First-principles data

| Compound | Case | Method | Remark | Energy of the transition state relative to the gas-phase reactant [eV] |
|---|---|---|---|---|
| dissociation of adsorbed HCOOH into adsorbed HCOO and H on N(CH3)2-precovered Mo(110) (4.5 N(CH3)2 per nm²) | slab cell with a surface area of 1.12 nm² | optB88-vdW//rev-vdW-DF2 | the same calculation in rev-vdW-DF2 missed its lab check on clean surfaces' barriers; the barrier may be too high, as the path starts above the reactants' lowest state; the layer rearranges into a higher form than its reference, and a lower one may exist; any barrier to entering the layer is left out | -0.64 |
| the reaction RhCl(PF3)2* → RhCl(PF3)* + PF3* on Rh(211) precovered with 5.6 Cl per nm² | 1.78 nm² cell | RPBE//rev-vdW-DF2 | - | -0.23 |